| Crystal | Symmetry | Functional | CBM effective mass [m0] |
|---|---|---|---|
| AuAgNa6O2 | P-6m2, No. 187 | DFT (PBEsol) | 0.80 |